DFT results

| compound | symmetry | theory | calculated band gap [eV] |
|---|---|---|---|
| hexagonal Pt2LaB | P6222 | r²SCAN | 0.00 |
| rhombohedral CuLi4Cl5 | R3m | HSE06 | 3.77 |
| rhombohedral BaNa2Cs2Sb2 | R-3m | HSE06 | 1.39 |
| orthorhombic LaLiGeSe4 | Ama2 | HSE06 | 2.10 |
| monoclinic Bi2YSe4Cl | C2/m | HSE06 | 1.81 |
| rhombohedral thallium triiodide | R-3m | HSE06 | 1.35 |
| rhombohedral GaInSe2 | R3m | HSE06 | 1.40 |
| trigonal NiLaSiH | P3m1 | r²SCAN | 0.00 |